Computed values

bare NiAl(110), I atom (bonded to Ti, and to Ni of the surface; one of 2 alike) of intact adsorbed TiI4, coverage 1.08 per nm² / r2SCAN ΔSCF on r2SCAN+rVV10 geometries (remark: not checked against measurements; at best metastable, as a reacted form is lower) / core-level I 3d5/2 binding-energy shift (relative to I bonded to Ti in gaseous titanium tetraiodide, after adding the adsorbate-free surface's work function): -1.67 eV / initial-state part of the I 3d5/2 shift (relative to I bonded to Ti in gaseous titanium tetraiodide, after adding the adsorbate-free surface's work function): 0.61 eV / final-state (screening) part of the I 3d5/2 shift (relative to I bonded to Ti in gaseous titanium tetraiodide, after adding the adsorbate-free surface's work function): -2.28 eV
bare Ru(0001) slab, I atom (bonded to 3 Ru of the surface; one of 4 alike) of reacted SiI4 (split into Si (on Ru) and 4 × I (on Ru)), adsorbed at an areal density of 0.99/nm² / PBEsol ΔSCF on r2SCAN+rVV10 geometries (remark: not checked against measurements; other products may be lower) / core-level I 3d5/2 binding-energy shift (relative to I bonded to Si in gaseous SiI4, after adding the adsorbate-free surface's work function): -1.38 eV
amorphous SiO2 bearing 4.1 silicon-bound CH3 groups per square nanometer, I atom (in HfI3; bonded to Hf; one of 3 alike) of reacted HfI4 (split into HfI3 (on O) and I (on Si)), adsorbed at an areal density of 0.69/nm² / HSE06 ΔSCF on r2SCAN+rVV10 geometries (remark: not checked against measurements; one small patch, and a learned potential made the glass; other products may be lower) / core-level I 3d5/2 binding-energy shift (relative to I bonded to Hf in gaseous HfI4): -1.25 eV
clean NiSi(010) surface (indexed in Pnma with b as the shortest axis), I atom (bonded to Si and Ni of the surface; one of 2 alike) of reacted SiI4 (split into I2Si (on Ni and Si) and 2 × I (on Ni and Si)), adsorbed at an areal density of 0.89/nm² / RPBE ΔSCF on r2SCAN+rVV10 geometries (remark: not checked against measurements; the thin slab distorts; the surface is metastable, as it has a lower form; other products may be lower) / core-level I 3d5/2 binding-energy shift (relative to I bonded to Si in gaseous SiI4, after adding the adsorbate-free surface's work function): -2.34 eV
a-Al2O3 (7.2 OH/nm²), I atom (no bond to the surface; accepting 3 H bonds from O) of reacted HI (split into I (with no bond to the surface) and H (on O)), adsorbed at an areal density of 0.90/nm² / HSE06 ΔSCF on r2SCAN+rVV10 geometries (remark: not checked against measurements; one small patch, and a learned potential made the glass; the surface is metastable, as it has a lower form; other products may be lower) / core-level I 3d5/2 binding-energy shift (relative to I bonded to H in gaseous HI): -3.59 eV
bare Cu(111) slab, I atom (bonded to 3 Cu of the surface) of adsorbed atomic I, adsorbed at an areal density of 1.14/nm² / PBEsol ΔSCF on r2SCAN+rVV10 geometries (remark: not checked against measurements) / core-level I 3d5/2 binding-energy shift (relative to I bonded to H in gaseous HI, after adding the adsorbate-free surface's work function): -3.19 eV
bare Ir(111), I atom (bonded to Hf, and to Ir of the surface; one of 3 alike) of intact adsorbed HfI4, coverage 0.98 per nm² / r2SCAN ΔSCF on r2SCAN+rVV10 geometries (remark: not checked against measurements; partly dissociated, with a bond stretched by over 18%; at best metastable, as a reacted form is lower) / core-level I 3d5/2 binding-energy shift (relative to I bonded to Hf in gaseous HfI4, after adding the adsorbate-free surface's work function): -1.17 eV / initial-state part of the I 3d5/2 shift (relative to I bonded to Hf in gaseous HfI4, after adding the adsorbate-free surface's work function): 1.19 eV / final-state (screening) part of the I 3d5/2 shift (relative to I bonded to Hf in gaseous HfI4, after adding the adsorbate-free surface's work function): -2.36 eV
a-InGaZnO4 (6.9 OH/nm²), I atom (bonded to Si; accepting an H bond from O) of intact adsorbed SiH2I2, adsorbed at an areal density of 0.86/nm² / r2SCAN ΔSCF on r2SCAN+rVV10 geometries (remark: not checked against measurements; one small patch, and a learned potential made the glass; the surface is metastable, as it has a lower form; at best metastable, as a reacted form is lower) / core-level I 3d5/2 binding-energy shift (relative to I bonded to Si in gaseous SiH2I2): -1.23 eV / initial-state part of the I 3d5/2 shift (relative to I bonded to Si in gaseous SiH2I2): -0.20 eV / final-state (screening) part of the I 3d5/2 shift (relative to I bonded to Si in gaseous SiH2I2): -1.03 eV